Formula  Space group  Case  Method  Remark  Result
Rb$_2$SeBr$_4$  I4/mmm  +2% (110) biaxial strain, out-of-plane dimension fixed  GW (G0W0 from PBE)  -  theoretical E$_g$^dir 3.960 eV
MgBeSe2  P-4m2  -  PET-OMAD-S (machine-learned potential)  -  polycrystalline shear modulus in the Voigt-Reuss-Hill approximation 25.25 GPa; VRH Young's modulus 66.20 GPa; highest Gamma-point phonon wavenumber of the calculated cell 507.4 cm⁻¹; Hill-averaged Poisson ratio 0.311; longitudinal sound velocity v$_l$ (polycrystalline) 4.953 km s⁻¹; v$_t$ (polycrystal) 2.594 km s⁻¹
mercury lead selenide HgPb$_3$Se$_4$  P$\bar{4}$3m  -  DFT-LDA  -  highest Gamma-point phonon wavenumber of the calculated cell 157.1 cm⁻¹
Zr$_3$S$_3$SeTe$_2$  Cm  (001)-plane biaxial strain: -1.5%  r2SCAN+D3(BJ)  -  V/N 25.8 Å³/atom
NbNiAl intermetallic  F$\bar{4}$3m  -  MACE-MPA-0 (machine-learned potential)  -  formation energy from the elements -0.30 eV per atom
GaAl$_3$N$_3$Sb  Amm2  -  PET-OMat-S (machine-learned potential)  -  V/N 14.4 Å³/atom
lanthanum rhodium phosphide LaRhP  I4$_1$md  [110] axis strained uniaxially by -0.8%  MACE-MPA-0 (machine-learned potential)  -  V/N 20.4 Å³/atom
strontium iridium germanide SrIr$_2$Ge$_2$  I4/mmm  -  r²SCAN  -  D$_{calc}$ 10.77 g/cm3; mean distance to the closest neighbouring atom 2.626 angstrom; lattice parameter a 4.200 angstrom; lattice parameter c 10.79 angstrom; ⟨d$_{NN}$⟩ (Ir site, 4-fold coordination) 2.460 angstrom
TaV$_2$Pd$_2$ intermetallic  Fmmm  -  r²SCAN  -  V/N 14.9 Å³/atom
Zr2VAl3  R-3m  -  TM  -  electronic density of states near the Fermi level (within about 0.2 eV) 0.886 states/eV per atom; electron spin polarization in an energy window around E$_F$ -8.34 %; max. atomic spin moment m$_s$ 0.571 μ_B
AuSiP$_2$  P$\bar{4}$m2  -  GGA-PBEsol  -  electronic density of states near the Fermi level (within about 0.2 eV) 0.385 states/eV per atom; average band velocity magnitude at E$_F$ 4.416 10⁵ m/s; polycrystalline shear modulus in the Voigt-Reuss-Hill approximation 35.78 GPa; VRH Young's modulus 96.22 GPa; elastic constant C$_{11}$ 139.1 GPa; elastic constant C$_{12}$ 66.97 GPa
stannite Cu$_2$CdSnTe$_4$  -  -  LC-ωPBE  doubtful  theoretical E$_g$^dir 4.786 eV